DFT results

Σ51 (117)[1-10] symmetric tilt grain boundary in rock-salt MgO | r²SCAN (remark: not checked against measurements) | work of separation relative to the crystal's relaxed free surfaces: 2.24 J/m² | bulk cleavage energy on the grain boundary planes: 4.29 J/m²
Σ51 (117)[1-10] symmetric tilt grain boundary in rock-salt HfN | r²SCAN (remark: not checked against measurements; may depend on the cell's size) | work of separation relative to the crystal's relaxed free surfaces: 2.07 J/m²
bcc W Σ25(534)[11-2] symmetrical tilt grain boundary | r²SCAN (remark: not checked against measurements) | work of separation relative to the crystal's relaxed free surfaces: 5.29 J/m² | bulk cleavage energy on the grain boundary planes: 7.85 J/m²
monoclinic HfO2 with a (-121) twin boundary | r²SCAN (remark: not checked against measurements) | work of separation relative to the crystal's relaxed free surfaces: 2.32 J/m² | bulk cleavage energy on the grain boundary planes: 3.91 J/m²
the Σ37 (610)[001] symmetric tilt grain boundary in rock-salt TiN | r²SCAN (remark: not checked against measurements) | work of separation relative to the crystal's relaxed free surfaces: 1.42 J/m² | bulk cleavage energy on the grain boundary planes: 3.55 J/m²
Σ51 (117)[1-10] symmetric tilt grain boundary in diamond-cubic C | r²SCAN (remark: not checked against measurements; a lower structure may exist) | work of separation relative to the crystal's relaxed free surfaces: 8.06 J/m²
the Σ11 (554)/(-1-18)[1-10] asymmetric tilt grain boundary in bcc Ta | r²SCAN (remark: not checked against measurements; may depend on the cell's size) | work of separation relative to the crystal's relaxed free surfaces: 4.31 J/m²
Σ55 (756)[11-2] symmetric tilt grain boundary in bcc Nb | r²SCAN (remark: not checked against measurements) | work of separation relative to the crystal's relaxed free surfaces: 3.83 J/m² | bulk cleavage energy on the grain boundary planes: 5.07 J/m²
the Σ25 (534)[11-2] symmetric tilt grain boundary in diamond-cubic Si | r²SCAN (remark: not checked against measurements) | work of separation relative to the crystal's relaxed free surfaces: 2.40 J/m² | bulk cleavage energy on the grain boundary planes: 3.24 J/m²
symmetric (701)[010] tilt boundary of a β-Sn bicrystal | r²SCAN (remark: not checked against measurements; r2SCAN puts another bulk phase lower; may depend on the cell's size; the boundary is a wide layer) | work of separation relative to the crystal's relaxed free surfaces: 0.71 J/m²
Σ3 (110) twist grain boundary in fcc Ag | r²SCAN (remark: not checked against measurements; a lower structure may exist) | work of separation relative to the crystal's relaxed free surfaces: 1.68 J/m²
β-Ga2O3 (001)-TB | r²SCAN (remark: not checked against measurements) | work of separation relative to the crystal's relaxed free surfaces: 1.83 J/m² | bulk cleavage energy on the grain boundary planes: 2.68 J/m²
Σ21(541)[-111] STGB in fcc Au | r²SCAN (remark: not checked against measurements; may depend on the cell's size) | work of separation relative to the crystal's relaxed free surfaces: 1.76 J/m²
symmetric [1-210] tilt GB on the (10-14) plane in hcp Hf | r²SCAN (remark: not checked against measurements; may depend on the cell's size) | work of separation relative to the crystal's relaxed free surfaces: 3.27 J/m²
Fe (bcc) Sigma 13 (431)[-111] STGB | r²SCAN (remark: not checked against measurements; r2SCAN probably overstates its magnetism) | work of separation relative to the crystal's relaxed free surfaces: 3.92 J/m²
the Σ13 (0001) twist grain boundary in hcp Ru | r²SCAN (remark: not checked against measurements) | work of separation relative to the crystal's relaxed free surfaces: 4.54 J/m² | bulk cleavage energy on the grain boundary planes: 5.69 J/m²